Calculated properties

- 1,2,4-triazole adsorbed on dried amorphous SiO2, with strained, exposed Si and 1.4 free OH per nm², 0.69 intact molecules per nm²: ωB97M-V//r2SCAN+rVV10 (remark: the same calculation in r2SCAN+rVV10 missed its lab check; one small patch, and a learned potential made the glass; the surface is metastable, as it has a lower form) ΔE_ads (negative means binding) -1.76 eV